Calculated properties

Within LDA, PbV₃ in P6₃/mmc, no. 194 (biaxially strained by +1% in the (0001) plane) is found to have a DOS within ~0.2 eV of EF of 1.387 states/eV per atom.